Formula	System	Functional	Remark	Result
amorphous HfO2 with 6.7 OH/nm²	butylphosphonic acid adsorbed, 1.19 nm² cell	transition-state theory on rev-vdW-DF2//r2SCAN+rVV10	not checked against measurements; one patch of a glass that a learned potential made	Arrhenius activation energy for molecular desorption (250 °C) 1.91 eV; log10 of the first-order rate constant for molecular desorption in s⁻¹ at 150 °C -1.9; log10 of the first-order rate constant for molecular desorption in s⁻¹ at 250 °C 2.5; log10 of the first-order rate constant for molecular desorption in s⁻¹ at 350 °C 5.4; log10 of the first-order rate constant for molecular desorption in s⁻¹ at 450 °C 7.5
aqueous [Y(C4H4O6)(H2O)5]⁺	dodecahedral, singlet, ligand bound by 1 alcohol OH and 2 carboxyl O, protonated at alcohol O and coordinated alcohol O; ligand, in any protonation state: L-tartrate	B3LYP-D4/C-PCM with no outer waters	-	highest harmonic vibrational frequency 3837 cm-1
amorphous In-Ga oxide (In:Ga = 3:1)	O atom (neighbours Ga at 1.91 Å (which has 4 O), In at 2.18 Å (5 O), In at 2.29 Å (6 O), In at 2.36 Å (6 O); 3.76 Å from the defect) at an O vacancy (charge +2; the missing O was bonded to 2 In and 2 Ga; nearest metals In at 2.2 Å, Ga at 2.4 Å, In at 2.5 Å, Ga at 2.6 Å and Ga at 3.4 Å), 1 eV broadening, energy scale calibrated to ZnO's measured peak	r2SCAN with half a core hole	such values missed their lab check; a learned potential made the glass; includes a lasting rearrangement of the glass	O K-edge absorption threshold (taken at a cross-section of 0.25 Mb) 531.99 eV; centre of gravity of the oxygen K-edge X-ray absorption spectrum over 528–548 eV 538.29 eV; 1st peak energy in O K-XANES (of 3 peaks) 534.8 eV; energy of the 2nd of 3 maxima in the oxygen K-edge X-ray absorption spectrum 536.9 eV; O K-edge absorption peak energy (3rd of 3 peaks) 540.3 eV
aluminum- and gallium-doped Pca2_1 Hf0.5Zr0.5O2 with the two dopants on 6.25% and 6.25% of the cation sites respectively and 3.12% of the O sites vacant for charge compensation	stress-free, one quasi-random Hf14Zr14Al2Ga2O62 cell	r2SCAN+rVV10	not checked against measurements; the polar phase is strongly distorted	unit-cell parameter a 5.249 Å; b-axis length 5.008 Å; c 5.052 Å
gas-phase abstraction Rh(MeCp)(chd) + H → Rh(cyclo[C(CH2)CHCHCHCH])(chd) + H2	chd: 1,3-cyclohexadiene	ωB97M-V//ωB97X-D3(BJ)	this method missed its lab check on activation energies	enthalpy of the doublet transition state relative to the separated reactants at 298 K 27.4 kJ/mol
aqueous half-reaction [Cu(C6H5N3)(H2O)5]²⁺ + e⁻ ⇌ [Cu(C6H5N3)(H2O)2]⁺ + 3 H2O	ligand, in any protonation state: benzotriazole	ωB97M-V/SMD//B3LYP-D4 with 12 explicit outer waters	the method's mean absolute error on like measurements is 0.19 V	E⁰ vs. standard hydrogen electrode 0.30 V
an isolated pair of neutral Mn and Pt atoms	lowest electronic state found, relative to the separate atoms	scalar-relativistic CCSD(T)	not checked against measurements; lacks spin-orbit coupling, which matters here	interaction energy ΔE_int at 1 Å 147.8 eV; interaction energy ΔE_int at 1.1 Å 90.69 eV; interaction energy ΔE_int at 1.2 Å 55.70 eV; interaction energy ΔE_int at 1.3 Å 34.38 eV; interaction energy ΔE_int at 1.4 Å 21.45 eV; interaction energy ΔE_int at 1.5 Å 12.78 eV
N monomer on monolayer MoS2	-	r2SCAN+rVV10	the adatom is metastable, as it's lower once it enters or rearranges the surface	nearest-neighbor S distance at the lowest-energy site 1.53 Å; adsorption height at the most stable site, measured from the clean surface's topmost atom 1.50 Å; Bader charge at the lowest-energy site -1.04 e; magnitude of the Hirshfeld atomic spin population N↑ − N↓ of the adatom at the minimum-energy site 0.64 μB
reaction NH3 + Si2H6 → SiH3(NH2) + SiH4 in aqueous solution	undissociated molecules at 1 mol/L in pure water, no explicit solvent	r2SCAN-D4/SMD//B3LYP-D4	checked against only a few measurements	Gibbs free energy of reaction at 25 °C -34.0 kJ/mol
the transition state of the gas-phase ligand exchange Si(CH3)4 + BH3 → SiH(CH3)3 + BH2CH3	singlet path	ωB97X-D3(BJ)	-	length of the Si-C bond being cleaved 2.03 Å; Mayer bond order of the breaking Si–C bond 0.67; length of the B-H bond being cleaved 1.21 Å; Mayer bond order of the breaking B–H bond 0.72; forming Si–H bond length 1.99 Å; Mayer bond order of the forming Si-H bond 0.20
reaction cyclo[CH2CH2CH2CHCHCH]* → chd* + H* on Si-terminated Mo5Si3(110)	chd: 1,3-cyclohexadiene	RPBE//rev-vdW-DF2	-	activation energy from the adsorbed reactant 0.72 eV
amorphous indium zinc oxide with an atomic In:Zn ratio of 1:3	In atom (with a share of the trapped electrons; neighbours O at 2.09, 2.22, 2.28 and 2.34 Å; nearest metal In at 2.88 Å; 2.95 Å from the defect) at interstitial H (charge -1; as a hydroxyl; nearest metals Zn at 2.3 Å, Zn at 2.3 Å, Zn at 2.4 Å, Zn at 2.5 Å and Zn at 2.7 Å)	r2SCAN ΔSCF	not checked against measurements; a learned potential made the glass; it may ionize in a larger cell; metals trap two of the electrons, and in HSE06 such forms are almost never as stable as charge +1; includes a lasting rearrangement of the glass; without the cell's charged background, about 0.2 eV higher per unit of positive charge	core-electron binding energy shift ΔCEBE of In 3d from the In mean in the defect-free film -0.23 eV
pair of neutral Cd and Lu atoms in vacuum	lowest electronic state found, relative to the separate atoms	scalar-relativistic CCSD(T)	not checked against measurements	interaction energy ΔE_int at 0.45 Å 5298.1 eV; interaction energy ΔE_int at 1 Å 246.7 eV; interaction energy ΔE_int at 1.1 Å 158.0 eV; interaction energy ΔE_int at 1.2 Å 103.5 eV; interaction energy ΔE_int at 1.3 Å 68.81 eV; interaction energy ΔE_int at 1.4 Å 46.29 eV
non-crystalline In–Ga–Zn oxide with [In]:[Ga]:[Zn] = 1:1:2	O atom (bonded to 1 In, 1 Ga and 1 Zn; 3.35 Å from the defect) at an O vacancy holding two H (charge +2; as one H on metal and a hydroxyl; the missing O was bonded to 1 In and 3 Zn; nearest metals Zn at 2.0 Å, Zn at 2.0 Å, In at 2.1 Å, Zn at 2.4 Å and Zn at 3.6 Å)	r2SCAN meta-GGA	such values missed their lab check; a learned potential made the glass	C_Q (e²qQ/h) of ¹⁷O 5.47 MHz; quadrupolar asymmetry parameter ηQ 0.12
Si dangling-bond defect of the N_2O≡Si type near the interface of Si4O5N2 on Si(001)	4.1 Å into the amorphous Si4O5N2 from interface 1, total charge 0, reaction: Si-H → bare Si + H on a nearby anion	RPBE	one path at one site in one model; an end point may not be fully relaxed; more than one step, with one saddle converged; the path dips below its start; not checked against measurements	forward barrier height 1.47 eV
Ca-Si co-doped wurtzite AlN with 8.33% Ca and 8.33% Si on the cation sites	(0001) film at -3% biaxial strain, one quasi-random Al40Ca4Si4N48 cell	DFT-LDA	the same calculation in r2SCAN+rVV10 missed its lab check	square of the thickness-mode electromechanical coupling factor kt 3.2 %